DFT results

formula  symmetry  case  functional  remark  result
tetragonal SrTiO3  I4/mcm  Os on Ti's site, net spin 2 μB at charge +2 and 3 μB at charge +1  DD-r2SCAN  the carrier changes its orbital on the way; depends on the cell's size; may include a distortion of the host itself; from an extrapolated curve; such barriers missed their lab check, and real ones can be far lower  hole capture barrier E_b (classical, CCD, initial charge state q = +1) 0.07 eV
ZnO (space group P63mc) doped with 1.2×10²¹ cm⁻³ V (2.78% of the Zn sublattice)  -  periodic array of neutral dopants, at the undoped r2SCAN lattice, no spin-orbit coupling  LAK on r2SCAN geometries  the same calculation in HSE06 missed its lab check  optical bandgap increase with E_F raised rigidly in the undoped host bands to give the same electron count 1.319 eV; optical effective mass of the undoped host in the rigid-band approximation at the same electron concentration 0.469 m0; unscreened intraband plasma energy ħω_p of the dopant-free host with the Fermi level rigidly shifted to the same electron density 1.86 eV